DFT results

Task: estimate the HSE06 hybrid DFT result for a complex of a niobium atom occupying a zirconium lattice site and an yttrium atom occupying a zirconium lattice site in m-ZrO₂ (charge -1, spin 1/2, about C1 symmetry, nucleus: Y with 7 O at 2.18 to 2.37 Å, part of the defect, 3.33 Å from the atom with the most spin).
Answer: net spin on the atom (in its Voronoi cell) 0.000 electrons

Task: estimate the DD-PBE0 on HSE06 geometries result for a complex of a substitutional platinum impurity and a substitutional tin impurity in c-Si (charge -1, spin 1/2, about C1 symmetry, nucleus: Si with 4 Si at 2.36 Å, 5.9 Å from the atom with the most spin, mean of 2 alike) (remark: sensitive to the k-mesh).
Answer: net spin on the atom (in its Voronoi cell) 0.032 electrons

Q: What does DD-PBE0 on HSE06 geometries give for a complex of a magnesium atom occupying a hafnium lattice site and the copper interstitial in m-HfO₂ (charge 0, spin 1/2, about C1 symmetry, nucleus: Hf with 7 O at 2.00 to 2.28 Å, 3.77 Å from the atom with the most spin)?
A: The net spin on the atom (in its Voronoi cell) is 0.003 electrons.

Q: What does DD-PBE0 on HSE06 geometries give for a complex of a boron atom occupying a carbon lattice site and a boron atom occupying a carbon lattice site in 3C-SiC (3C polytype, charge -1, spin 1/2, about C2v symmetry, nucleus: Si with 2 C at 1.88 Å and 2 B at 1.96 to 1.97 Å, 1.96 Å from the atom with the most spin)?
A: The net spin on the atom (in its Voronoi cell) is 0.107 electrons.

Task: estimate the PBEsol on HSE06 geometries result for Nb on Ga's site in zinc-blende GaP in F-43m (charge +1, spin 1/2, about D2d symmetry, nucleus: Ga with 4 P at 2.35 to 2.38 Å, 3.91 Å from the atom with the most spin, mean of 8 alike).
Answer: net spin on the atom (in its Voronoi cell) 0.016 electrons

Task: estimate the HSE06 hybrid DFT result for a complex of a gallium-on-arsenic antisite defect and a zinc atom occupying a gallium lattice site in zinc-blende GaAs (charge 0, spin 1/2, about Cs symmetry, nucleus: Ga with 3 As at 2.42 to 2.47 Å and 1 Ga at 2.50 Å, 2.5 Å from the atom with the most spin, mean of 2 alike) (remark: probably depends on the cell's size).
Answer: net spin on the atom (in its Voronoi cell) 0.128 electrons, net s spin on the atom (in its PAW sphere) 0.013 electrons, net p spin on the atom (in its PAW sphere) 0.100 electrons and net d spin on the atom (in its PAW sphere) 0.010 electrons

Q: What does PBEsol on HSE06 geometries give for a vanadium atom occupying an aluminum lattice site in wurtzite AlN (charge 0, spin 1, about C3v symmetry, nucleus: V with 4 N at 1.96 to 2.01 Å, part of the defect and with the most spin)?
A: The net spin on the atom (in its Voronoi cell) is 1.766 electrons.

Q: What does DD-PBE0 on HSE06 geometries give for a complex of a manganese atom occupying a gallium lattice site and a gallium vacancy defect in wurtzite GaN in #186 (charge -3, spin 2, about Cs symmetry, nucleus: Mn with 4 N at 1.83 to 2.07 Å, part of the defect and with the most spin) (remark: may be spin-contaminated)?
A: The net spin on the atom (in its Voronoi cell) is 3.906 electrons.

Q: What does PBEsol on HSE06 geometries give for Mn on B's site in BN in F-43m (charge +2, spin 1, about Td symmetry, nucleus: Mn with 4 N at 1.73 Å, part of the defect and with the most spin)?
A: The net spin on the atom (in its Voronoi cell) is 1.837 electrons.

Q: What does DD-PBE0 on HSE06 geometries give for a complex of a fluorine atom occupying an oxygen lattice site and an yttrium atom occupying a hafnium lattice site in HfSiO₄ in #141 (charge +1, spin 1/2, about Cs symmetry, nucleus: Hf with 8 O at 2.04 to 2.27 Å, 2.27 Å from the atom with the most spin)?
A: The net spin on the atom (in its Voronoi cell) is -0.009 electrons.

Q: What does r2SCAN on HSE06 geometries give for a complex of a fluorine atom occupying an oxygen lattice site and a zirconium atom occupying a silicon lattice site in quartz (SiO₂) in #154 (charge 0, spin 1/2, about C1 symmetry, nucleus: F with 1 Si at 1.69 Å and 1 Zr at 2.24 Å, part of the defect, 2.24 Å from the atom with the most spin) (remark: this charge is never the stable one)?
A: The net spin on the atom (in its Voronoi cell) is 0.105 electrons.

Task: estimate the DD-PBE0 on HSE06 geometries result for a complex of an aluminum atom occupying a tin lattice site and an aluminum atom occupying a tin lattice site in cassiterite (SnO₂) (charge 0, spin 1, about C1 symmetry, nucleus: Sn with 6 O at 2.05 to 2.21 Å, 2.21 Å from the atom with the most spin).
Answer: net spin on the atom (in its Voronoi cell) -0.007 electrons